DFT results

## cesium rubidium gadolinium sulfide (CsRbGd2S4) in P-6m2
r2SCAN+rVV10 results
effective mass of conduction electrons within the a–b plane: 0.57 mₑ
electron effective mass along the c axis: 0.70 mₑ

## Mg2Zn17 intermetallic in R-3m
r2SCAN results
volume: 15.2 Å3/atom

## Ba2SI2 in R-3m
r2SCAN+rVV10 results
E_hull: 99 meV per atom
cohesive energy: 4.23 eV atom⁻¹
density: 4.39 g/cm^3
E_form (SOC): -2.129 eV atom⁻¹

## Ti4AgGa5 intermetallic in P4/mmm
r2SCAN results
average Ti Bader charge: 0.95 e
average Ag Bader charge: -0.19 e
average Ga Bader charge: -0.73 e

## HoMo2SbO9 in C2/c
HSE06 results
remark: 4f levels left out
computed energy band gap: 4.21 eV

## hafnium rhodium antimonide (HfRh6Sb) in P4/mmm
r2SCAN results
bulk modulus B: 233 GPa

## CaFeTi(PO4)3 in R3c
r2SCAN+U results
number of electrons in occupied 2p states per O atom: 5.1
barycentre of the filled part of the O 2p band referenced to the valence band edge E_v: -3.02 eV

## Zr2RhZn intermetallic in Amm2
r2SCAN results
spectral width of the hyperbolic regime: 0.00 eV
mean imaginary dielectric constant ε₂ due to interband transitions at wavelengths of 800 to 2500 nm: 52

## potassium tin sulfide (K2Sn2S3) in I213
r2SCAN+rVV10 results
ΔE_f: -0.91 eV atom⁻¹

## hafnium vanadium carbide (Hf2V2C3) in C2/m
r2SCAN results
density of states at the Fermi energy including spin-orbit interaction: 0.37 per eV per atom
E_coh with spin-orbit coupling: 7.15 eV atom⁻¹

## yttrium manganese silicide (YMn3Si2) in C2/m
r2SCAN results
electric field gradient V_zz at Y: -2.94 ×10²¹ V/m²
EFG asymmetry (Y): 0.14

## lanthanum tin silicide (LaSnSi) in Cmcm
r2SCAN results
plasma frequency ω_p: 4.03 eV
Fermi velocity v_F (rms): 6.40 ×10⁵ m/s
λ × ρ_0: 21.2 ×10⁻¹⁶ Ω m²
min. plasma freq.: 1.69 eV
ω_p,max: 5.31 eV
figure of merit ρλ along the optimal transport axis: 12.7 ×10⁻¹⁶ Ω m²

## Sc3Ir2In4 intermetallic in P-6
r2SCAN results
net spin moment μ_S from a spin-orbit calculation: 0.22 μB per formula unit

## sodium barium manganese iodide (Na2BaMnI6) in R3
HSE06 results
computed direct gap E_g^dir: 4.42 eV
computed E_gap with SO coupling: 4.12 eV

## La2Pt2GeAs in P-6m2
r2SCAN results
plasma frequency ω_p: 3.21 eV
Fermi velocity v_F (rms): 4.28 ×10⁵ m/s
λ × ρ_0: 22.5 ×10⁻¹⁶ Ω m²
min. plasma freq.: 2.00 eV
ω_p,max: 3.67 eV
figure of merit ρλ along the optimal transport axis: 19.3 ×10⁻¹⁶ Ω m²

## Mg3Rh4Sn in R-3m
r2SCAN results
density of states at the Fermi energy including spin-orbit interaction: 0.32 per eV per atom

## Ca3Au4Al2 intermetallic in C2/m
r2SCAN results
remark: metallic, and in good metals electrons carry most of the heat
K/μ: 2.88
v_l: 3.50 km s⁻¹
sound velocity v_T (shear mode): 1.71 km s⁻¹
average sound velocity: 1.92 km s⁻¹
θ_D: 203 K
κ_ph,min: 0.49 W/mK

## C10H7Br2NO3S in P-1
r2SCAN+rVV10 results
splitting of the top two valence bands: 0.01 eV

## Ba7Bi4O in C2/m
r2SCAN+rVV10 results
elastic constant C44: 18.2 GPa
elastic constant C55: 10.1 GPa
elastic constant C66: 9.7 GPa
elastic constant C15: 5.9 GPa
elastic constant C25: 0.3 GPa
elastic constant C35: 1.9 GPa

## NaLi2PS4 in I-42m
HSE06 results
computed energy band gap: 3.58 eV

## C11H11BrO2 in P-1
r2SCAN+rVV10 results
average C Bader charge: 0.16 e
average H Bader charge: 0.07 e
average O Bader charge: -1.20 e
average Br Bader charge: -0.20 e

## La2Au4Zn3Al in P-4m2
r2SCAN results
electric field gradient V_zz at La: 4.06 ×10²¹ V/m²
EFG asymmetry (La): 0.76
size of the La NMR quadrupolar coupling C_Q: 20.2 MHz
highest La NQR frequency: 4.07 MHz
electric field gradient V_zz at Al: -0.62 ×10²¹ V/m²
EFG asymmetry (Al): 0.00

## Ag4CoF7 in P-1
r2SCAN+U results
K/μ: 4.12
v_l: 3.21 km s⁻¹
sound velocity v_T (shear mode): 1.37 km s⁻¹
average sound velocity: 1.55 km s⁻¹
θ_D: 193 K
κ_ph,min: 0.58 W/mK

## C12H16MgO8 in P21/c
r2SCAN + spin-orbit coupling results
valence-band spin splitting: 0.00 meV
spin-splitting parameter α of the valence band: 0.00 eV Å
conduction band spin-splitting energy: 0.00 meV
CB spin-splitting coefficient α: 0.00 eV Å